DFT results

When Ga<sub>2</sub>Ir<sub>3</sub>Fe [P4/mmm] (+2% biaxial strain in the (110) plane) is calculated with DFT-LDA, the magnetic moment is 0.66 μB per atom.
We ran OFR2 on UIr3B2 [P6/mmm] (+1% uniaxial strain along [0001]) and found that its magnetic moment is 0.33 μB per atom.
When Co7AgCuSn3 [Imm2] is calculated with r²SCAN, the magnetic moment is 0.93 μB per atom.
When Mn5Fe2Pt7 [P4/mmm] is calculated with mBEEF (remark: not the ground state), the magnetic moment is 2.13 μB per atom.